DFT results

formula & space group & system & theory & remark & result \\
\hline
yttrium-doped Hf0.5Zr0.5O2 in the polar Pca2_1 phase, Y on 6.25% of cation sites with compensating V_O on 1.56% of O sites & - & (111) film at -2% biaxial strain, one quasi-random Hf15Zr15Y2O63 cell, uniform polarization reversal with oxygen crossing the cation planes, through Pbcm & r2SCAN meta-GGA & the same calculation in r2SCAN+rVV10 missed its lab check; real films switch at far lower fields & ideal coercive field from the steepest point of the switching energy profile, forward 16.5 MV/cm; backward-switching intrinsic E_c, from the steepest gradient of the energy–polarization path 15.6 MV/cm \\
(111) face of Si with one Si–H bond per top-layer atom & - & ordered monolayer of the alkene C4H8 (Si-H* + R-CH=CH2 → Si-CH2CH2R*, R = ethyl), 3.91 molecules per nm², 2 per cell & rev-vdW-DF2 & this kind of calculation missed its lab check; such changes were mostly too negative & work function shift relative to the uncoated surface, from the vacuum potential step in the absence of band bending -0.72 eV \\
gas-phase dissociation Ta(NEtMe)2⁻ → Ta(NEtMe)⁻ + NEtMe & - & - & ωB97M-V//ωB97X-D3(BJ) & not checked against measurements; a ground state's spin is unsure & dissociation energy D_0 3.82 eV \\
TaN & P-6m2, hexagonal & substitutional silicon impurity at the nitrogen site, rich limits set by the pure elements or spontaneous vacancies, ignoring other compounds & PBEsol on r2SCAN geometries & not checked against measurements; may not be converged with the cell's size & solution energy of Si under Ta-rich conditions, relative to bulk Si 3.38 eV; solution energy of Si under N-rich conditions, relative to bulk Si 6.05 eV \\
amorphous InGaZnO4 with a low mass density of 5.24 g cm⁻³ & - & Ga atom (bonded to 4 O at 1.82 to 1.90 Å), defect-free, quenched sample 1 & r2SCAN with semicore states & such values missed their lab check; a learned potential made the glass; the sign means little, as η is near 1 & ⁷¹Ga QCC (C_Q) 11.9 MHz \\
polar orthorhombic HfO2 & Pca21, orthorhombic & substitutional carbon impurity at the oxygen site, charge +1, spin 1/2, on the O site with 4 Hf at a mean 2.18 Å, about C1 symmetry, nucleus: Hf with 6 O at 2.02 to 2.35 Å and 1 C at 2.51 Å, 2.51 Å from the atom with the most spin & HSE06 hybrid DFT & the electron may be partly the host's own; the isotropic part lacks core polarization & ¹⁷⁷Hf HFC principal value A_ii (lowest in magnitude) 21.5 MHz; hafnium-177 hyperfine interaction tensor eigenvalue with the middle absolute value 22.4 MHz; hafnium-177 hyperfine interaction tensor eigenvalue farthest from zero 42.8 MHz \\
gas-phase reaction Ir(CO)3⁻ → Ir(CO)2⁻ + CO & - & - & ωB97M-V//ωB97X-D3(BJ) & not checked against measurements; unsure, as CCSD(T) disagrees & dissociation energy D_0 2.01 eV \\
clean alpha-Al2O3 (1-102) & - & etch step HBr(g) → Br (on 1 Al) + H (on 1 O) (HBr splitting its H-Br bond, starting over Al and O), 1.22 nm² cell & r2SCAN+rVV10 & charges from the smooth valence density & overall Bader (AIM) charge on the atoms of gas-phase origin with the products adsorbed on the surface -0.13 e \\